{"formula": "monoclinic Nb₂CaO₆", "sg": "C2/m", "xc": "r2SCAN", "average distance from the Ca site to its 6 nearest neighbors [angstrom]": 2.383}
{"formula": "monoclinic ordered Ca₂AsCl₀.₅Br₀.₅", "sg": "P2/m", "xc": "r2SCAN", "average distance from the Ca site to its 6 nearest neighbors [angstrom]": 3.027}
{"formula": "monoclinic ZrCaP₂O₈", "sg": "C2/m", "xc": "r2SCAN", "average distance from the Ca site to its 6 nearest neighbors [angstrom]": 2.436}
{"formula": "monoclinic V₂Ca₂O₇", "sg": "C2/m", "xc": "r2SCAN", "average distance from the Ca site to its 6 nearest neighbors [angstrom]": 2.359}